| Crystal | Space group | Functional | Remark | Formation energy from the elements [eV per atom] |
|---|---|---|---|---|
| Pt2InSn | #123 | BEEF-vdW | - | -0.30 |
| Cu3PS4 | #215 | PET-OMAD-S (machine-learned potential) | - | -0.31 |
| B7P2As3Sb2 | #160 | PET-MAD-S 1.6 (machine-learned potential) | - | -0.01 |
| Zr3Ru2NbN6 | #156 | MACE-MPA-0 (machine-learned potential) | - | -0.87 |
| CuNiO2 | #47 | DFT-PBEsol | doubtful | -0.55 |
| LaCu4In | F-43m | DFT (r2SCAN) | - | -0.22 |
| ordered In0.5Al0.25Ga0.25Te | #8 | GAM | doubtful: it relaxed to a cell whose proportions differ from the given one's by over 8% | -0.14 |
| CaY2SnN | P4/mmm | DFT (r2SCAN) | - | -1.21 |
| SrPt2Hg3 | P6/mmm | SevenNet-l3i5 (machine-learned potential) | - | -0.34 |
| HgPb3STe3 | #160 | PET-OMAD-S+D3(BJ) (machine-learned potential) | - | -0.08 |
| K2FeGeTe4 | #121 | DFT (r2SCAN) | - | -0.59 |
| MgNi2Al | #123 | DFT (LDA) | - | -0.46 |
| TaMoIr2 | #119 | DFT (r2SCAN) | - | -0.36 |
| CoNiGeSi | #31 | hybrid DFT (HSE06) | doubtful: it includes the strain energy of another functional's geometry | -0.29 |
| Sr2Zn3O5 | #71 | mBEEF | doubtful: it includes the strain energy of another functional's geometry | -2.06 |
| Ag2HgSiTe4 | #121 | OFR2 | - | -0.10 |
| BeCuAgSiS4 | #82 | BEEF-vdW | - | -0.56 |
| MnCu2Ga | #225 | DFT-PBEsol | - | -0.02 |
| vacancy-ordered double perovskite Cs2HfI6 | - | hybrid DFT (HSE06) | - | -1.49 |
| La4CuIn | #123 | BEEF-vdW | - | -0.19 |
| Rb2LaBiSe4 | #10 | DFT (LDA) | doubtful: it includes the strain energy of another functional's geometry | -1.27 |
| In4NSb2As | Pmm2 | PET-OMAD-S (machine-learned potential) | - | 0.06 |
| ScZrRh2 | #123 | DFT (r2SCAN) | - | -0.95 |
| MgAg2SiSe4 | I-4 | WC | - | -0.48 |